BeZn4S5 in R3m; PBEsol; enthalpy of formation -0.86 eV atom⁻¹
Cu₂MgZn₃ in P6/mmm, no. 191; PET-OMAD-S (machine-learned potential); elastic stiffness c44 48.13 GPa; Hill-averaged Poisson ratio 0.274; aggregate compressional wave velocity VP 4.925 km s⁻¹; transverse acoustic velocity vT in polycrystalline form 2.749 km s⁻¹; elastic Debye temperature θD 373.2 K
V2Co3 in Immm, at 12 GPa; PET-OMAD-S (machine-learned potential); minimum optical phonon frequency ω_min at the Γ point (imaginary modes negative) 121.3 1/cm
Cd2Al2O5 in Ima2; SevenNet-l3i5 (machine-learned potential); cell volume per atom 11.5 Å3/atom
BrCl₃F₄KRb₃ in Amm2, no. 38; r2SCAN; electron effective mass m* 1.58 m₀
TiRuAl2 in F-43m; PBEsol; elastic stiffness c44 120.1 GPa; Hill-averaged Poisson ratio 0.352
AlCaIr₂Zr in I-4m2, no. 119; PBEsol; in-plane ρλ product 20.77 10⁻¹⁶ Ω m²; ρλ product along [001] 14.19 10⁻¹⁶ Ω m²; Hill-averaged Poisson ratio 0.377; aggregate compressional wave velocity VP 4.373 km s⁻¹; transverse acoustic velocity vT in polycrystalline form 1.942 km s⁻¹; elastic Debye temperature θD 241.1 K
AlAsNSc in R3m, no. 160, constrained to the GaAlNAs lattice; PBEsol; minimum optical phonon frequency ω_min at the Γ point (imaginary modes negative) -29.82 1/cm
C49 HfSi₂ in Cmcm, no. 63, under an applied pressure of 8 GPa; HSE06; theoretical Eg 0.00 eV; vs observed: HfSi2 (Cmcm) at ambient pressure: band gap 0 eV (metallic, no gap)
PbSi₅Sn₂ in P-42m, no. 111; SevenNet-0 (machine-learned potential); elastic stiffness c44 19.31 GPa; Hill-averaged Poisson ratio 0.365; aggregate compressional wave velocity VP 4.167 km s⁻¹; transverse acoustic velocity vT in polycrystalline form 1.918 km s⁻¹; elastic Debye temperature θD 215.8 K
HKS in P2₁/m, no. 11, under biaxial strain of -2.4% in the (001) plane; PBEsol+D3; strain energy 3.855 meV per atom; mean in-plane stress σ∥ (positive = tensile) -1.165 GPa
CuIrMg₄ in I422, no. 97; rev-vdW-DF2; cell volume per atom 18.1 Å3/atom
As₂Mg₄NaP in P4/mmm, no. 123; LDA; cell volume per atom 22.2 Å3/atom
PrAuGe in P63mc; optPBE-vdW; cell volume per atom 23.3 Å3/atom
Al₂AsIn₂N₃ in Cm, no. 8; r2SCAN; N(E) within ~0.2 eV of EF 0.049 states/eV per atom
Hg₄S₃Se₃Zn₂ in P3m1, no. 156; PBEsol+U; cell volume per atom 24.8 Å3/atom